Calculated properties

## Si(001)-2×1 with adsorbed H on all spectator sites, band of the bend of GeH bonded to Ge and two Si (2 modes per cell) at the reacting site after the step Ge2H6(g) → Ge2H5* + H* (at the two atoms of one dimer (bare Ge and bare Ge)), cell covering 2.4 square nanometres
r2SCAN+rVV10 results
remark: not checked against measurements; the product may have lower forms
IR intensity per cell from the dynamic dipole normal to the surface: 0.9 km/mol

## As atom with a dangling bond and two back bonds to Ga near the boundary between Al₂O₃ and As-terminated (001) GaAs, 0.7 Å into the GaAs from interface 1, the upper As-terminated (001) face of GaAs against Al2O3, total charge 0, reaction: As-H → H in one of that atom's back bonds
r2SCAN results
remark: one path at one site in one model; the bonds that change differ from those named; the products have a lower arrangement; not checked against measurements
barrier height for the reverse reaction: 0.07 eV
reaction energy, ΔE: 1.62 eV

## aqueous cleavage of the Si-H bond of SiH(NH2)2-H (a cluster model of hydrogen-rich nitride or polysilazane) by water, in pure water, 3 extra waters treated explicitly, associative pathway other than the most favorable one found
DLPNO-CCSD(T)/CBS//B3LYP-D4 plus ωB97M-V/SMD solvation results
remark: this method missed its lab check
Gibbs free energy barrier at 25 °C (largest rise from the reactants or any preceding minimum): 92.5 kJ/mol

## H₃PO₄-assisted reaction of H2O with Si(SiH₃)(OH)₂-H (Si cluster model) that breaks the Si–H bond in aqueous solution, microsolvated by 3 extra waters, 1 mol/L etchant, associative route
ωB97M-V/C-PCM//B3LYP-D4 results
remark: this method missed its lab check
reactant-complex free energy at 25 °C, referenced to the free reactants: 10.3 kJ/mol
Gibbs energy of the addition intermediate at 25 °C measured from the isolated reactants: 92.3 kJ/mol
G_rel of the second TS (Si–H bond rupture with H transfer, 25 °C, zero at the isolated reactants): 90.8 kJ/mol
ΔG of the product complex vs. separated reactants (25 °C): -76.4 kJ/mol

## sinoite (Si₂N₂O), pair made of a carbon-for-nitrogen substitution and a carbon-for-nitrogen substitution, charge +2, atom: C with 1 C at 1.42 Å and 3 Si at 1.88 to 1.94 Å, part of the defect
PBEsol ΔSCF on r2SCAN geometries results
remark: such values missed their lab check; less sure, as charge may have moved towards the hole
C 1s BE shift referenced to the carbon-on-nitrogen defect with charge -1: 5.08 eV

## clean (1̄11)-oriented monoclinic ZrO₂ surface, surface Zr atom (bonded to 6 O and H; 1.3 Å below the adsorbate-free surface's top heavy atom) beside intact adsorbed trisilylamine, areal coverage of 0.75 per square nanometer
r2SCAN+rVV10 results
remark: at best metastable, as a reacted form is lower
length of the shortest zirconium–oxygen bond: 2.10 angstrom
largest bond length d(Zr–O): 2.18 angstrom
d(Zr–H): 2.16 angstrom

## InGaZnO₄ (amorphous, low density, 5.53 g/cm³), In atom (bonded to 5 O and 1 H; to 6 O without the defect; 1.89 Å from the defect) at an O vacancy holding one H (charge -1; as H on metal; the missing O was bonded to 3 In and 1 Zn; nearest metals Zn at 2.1 Å, In at 2.3 Å, In at 2.5 Å, In at 2.5 Å and In at 2.8 Å)
r2SCAN results
remark: not checked against measurements; a learned potential made the glass; it may ionize in a larger cell; metals trap two of the electrons, and in HSE06 such forms are almost never as stable as charge +1; without the cell's charged background, about 0.2 eV higher per unit of positive charge; with the core hole its sign may differ
ΔEB(In 1s, initial state) with respect to the pristine-film In average: 0.08 eV
initial-state chemical shift of the In 1s XPS binding energy from the same atom's defect-free value: -0.05 eV

## alpha-Ge, pair made of a bismuth substitutional and an indium substitutional, at the measured lattice, charge 0, atom: Ge with 3 Ge at 2.42 to 2.43 Å and 1 In at 2.53 Å, 2.5 Å from the defect
r2SCAN results
Ge Bader charge q (ground state): -0.13 e
shift in the QTAIM atomic charge of Ge from its value in the defect-free crystal: -0.13 e

## monoclinic HfO₂ in P2₁/c, arsenic-for-oxygen substitution, O site with CN = 3, charge q = +5, As off-site after optimization, akin to a close interstitial–vacancy pair, carrier scattering excluded, defect conc. 1E20/cm³, unit cell with a < b < c
HSE06 (partly with r2SCAN force constants) + T-matrix and Boltzmann transport results
remark: the same calculation in r2SCAN missed its lab check on dopants that give free carriers; the defect's scattering is probably a little low; the host's anharmonic force constants fit less well than usual
a-axis phonon thermal conductivity at room temperature: 8.85 W/(m K)
lattice thermal conductivity along the b axis at room temperature: 8.91 W/(m K)
phonon thermal conductivity normal to the (001) plane at room temperature: 7.74 W/(m K)

## tetragonal TiAl₃ in I4/mmm, beryllium-for-titanium substitution
r2SCAN results
remark: not checked against measurements
solution energy of Be relative to bulk Be and bulk Ti: 3.14 eV

## erbium-doped HfO₂ in the polar Pca2_1 phase, Er on 6.25% of cation sites with compensating V_O on 1.56% of O sites, Hf₃₀Er₂O₆₃ SQS (one configuration), (111) film strained biaxially by -2%, collective polarization reversal with role reversal of polar and spacer layers
PBEsol results
remark: the same calculation in r2SCAN+rVV10 missed its lab check; real films switch at far lower fields
intrinsic coercive field from max. dE/dP along the path, forward switching: 11.9 MV/cm
ideal coercive field from the steepest point of the switching energy profile, backward: 9.9 MV/cm

## CoH(tmeda)Cl + SiHCl₃ product channel of the gas-phase Co(tmeda)Cl₂ + SiH₂Cl₂ reaction, tmeda: tetramethylethylenediamine
r2SCAN-D4//ωB97X-D3(BJ) results
remark: not checked against measurements
molar reaction enthalpy ΔrH at T = 298 K: 83.5 kJ/mol

## low-cristobalite SiO₂(101) (single-silanol coverage: 4.9 nm⁻²), gain peak (mostly the Si-H stretch of SiH bonded to two N and O) in the infrared difference spectrum (after less before, reacting groups only, field normal to the surface, 20 cm-1 line width) of the step Hf-O-H* + SiH(NMe2)3 → Hf-O-SiH(NMe2)2* + HNMe2 (earlier: HfCl4 binds at O-H and loses Cl as HCl, then H2O replaces the grafted group's Cl with OH, releasing HCl (three times)), cell covering 1.6 square nanometres
r2SCAN+rVV10 results
remark: such values missed their lab check in r2SCAN+rVV10; the product may have lower forms
harmonic frequency: 2223 cm^-1

## amorphous oxide with a metal composition of In:Ga:Zn = 3:2:1, O atom (of a hydroxyl; neighbours Ga at 1.90 Å (which has 4 O), Zn at 2.00 Å (5 O); H at 1.000 Å; 1.0 Å from the defect) at interstitial H (charge +1; as a hydroxyl; nearest metals Ga at 2.2 Å, Ga at 2.4 Å, Zn at 2.5 Å, In at 3.0 Å and In at 3.0 Å), 1 eV smearing, energy calibration from the experimental ZnO peak position
r2SCAN with half a core hole results
remark: such values missed their lab check; a learned potential made the glass
O K-edge onset energy (σ = 0.25 Mb): 533.63 eV
O K-edge XAS centroid (528–548 eV): 540.40 eV
energy of the 1st of 2 peaks in the oxygen K-edge X-ray absorption spectrum: 539.8 eV
O K-edge NEXAFS peak energy (2nd peak out of 2): 546.3 eV

## Cu on the Mo site at the (114)[11̄0] symmetric tilt grain boundary in C11b MoSi₂, Mo substitutional site, 0.5 Å off the boundary plane, 1 solute/0.81 nm²
r2SCAN results
remark: not checked against measurements
E_seg vs. substitutional solute in bulk MoSi₂ (E_seg < 0: segregation favored): -1.06 eV

## uncharged aqueous species [Hf(C₈H₄O₄)(OH)₂(H₂O)₃], distorted pentagonal bipyramidal, singlet, ligand bound by 2 carboxyl O; ligand, in any protonation state: phthalate
B3LYP-D4/C-PCM with no outer waters results
highest harmonic frequency: 3836 cm^-1